Simulation summary

Within DD-PBE0 on HSE06 geometries, the V_O–V_O center in theta-aluminum oxide (charge -1, spin 1/2, on the O site with 3 Al at a mean 1.83 Å and the O site with 3 Al at a mean 1.79 Å, about C1 symmetry, nucleus: Al with 4 O at 1.89 to 2.07 Å, with the most spin) is found to have a quadrupole coupling constant CQ(²⁷Al) of -9.62 MHz and a Voronoi spin population of the atom of 0.217 electrons.
Mg on Al's site next to Sc on Al's site in wurtzite AlN (P63mc) (charge 0, spin 1/2, about Cs symmetry, nucleus: Al with 4 N at 1.89 to 1.90 Å, 2.86 Å from the atom with the most spin) was studied in DD-PBE0 on HSE06 geometries, where its quadrupole coupling constant CQ(²⁷Al) equals 1.51 MHz and its Voronoi spin population of the atom equals -0.004 electrons.